Calculated properties

We ran MACE-MPA-0 (machine-learned potential) on tetragonal CdGdAsO (space group P4/nmm) and found that its softest optical mode frequency at q = 0 (negative if unstable) is 24.05 cm⁻¹.